Simulation summary

Formula & Case & Theory & Remark & H binding energy, interstitial reference 7.0 Å into the 4H-SiC (positive = bound), p-type limit with EF at the 4H-SiC VBM [eV] & H binding energy, interstitial reference 7.0 Å into the 4H-SiC (positive = bound), EF at the 4H-SiC midgap [eV] & Binding energy of H (positive for bound) referenced to the H interstitial 7.0 Å deep in 4H-SiC, EF at the conduction-band minimum of 4H-SiC [eV] \\
\hline
near-interface H-decorated Al_Si defect in the polar-face SiO2/4H-SiC stack & 0.6 Å deep in 4H-SiC, interface 1, Si-face (0001) 4H-SiC/SiO2 & HSE06 & one site in one model; its depth differs with its charge; not checked against measurements & 2.10 & 2.38 & -0.30 \\